## AgCu$_7$ (#139), (100) slab, slab thickness = 9.1 Å
DFT (PBEsol) results
mean density of states in a window of roughly ±0.2 eV centred on E$_F$: 0.292 states/eV per atom

## ZrNbNiP (P21/m), (010) surface, 8.9 Å film
DFT (PBEsol) results
work function: 3.89 eV

## PdIn$_2$ (#225), (111) slab, slab thickness = 7.3 Å
DFT-LDA results
remark: doubtful: it includes the strain energy of another functional's geometry
surface energy σ: 0.92 J/m^2

## CoPSe (Pbca), (001) surface, 5.5 Å film
HSE12 results
remark: doubtful: it includes the strain energy of another functional's geometry
surface energy σ: 0.82 J/m^2

## Hf$_2$TiPt$_2$NiAl$_3$ (#38)
BLYP results
formation energy from the elements: -0.90 eV/atom

## Ga$_3$Bi (#99), Sb$_{Bi}$ center, 1-in-8 replacement
optB88-vdW results
mean density of states in a window of roughly ±0.4 eV centred on E$_F$: 0.469 states/eV per atom

## La3NTe3 (C2/m)
r2SCAN meta-GGA results
unit-cell parameter a: 8.845 angstrom
lattice parameter b: 13.15 angstrom
unit-cell edge length c: 7.917 angstrom

## RuNiSi, (001) film, about 10 Å thick (on the ordered crystal's own axes)
mBEEF results
work function: 4.83 eV

## Mg$_3$YCu$_3$ (#176), (0001) slab, slab thickness = 10.9 Å
DFT-LDA results
mean density of states in a window of roughly ±0.2 eV centred on E$_F$: 0.535 states/eV per atom

## YScPd$_4$Sn$_2$ (#166), (11$\bar{2}$0) slab, slab thickness = 6.9 Å
r²SCAN+SOC results
work function: 3.80 eV

## AlGaBi$_2$V$_4$O$_{16}$ (#1)
PBE0 results
remark: doubtful: it includes the strain energy of another functional's geometry
ΔH$_{mix}$ relative to GaBiV$_2$O$_8$ (P$\bar{1}$) and AlBiV$_2$O$_8$ (P$\bar{1}$): 0.677 meV atom⁻¹

## wurtz-stannite Cu$_2$HgSiS$_4$, vanadium replacing Si, 1-in-4 replacement
BEEF-vdW results
theoretical largest gap near E$_F$: 0.217 eV
theoretical HOMO-LUMO energy gap ΔE$_{HL}$: 0.217 eV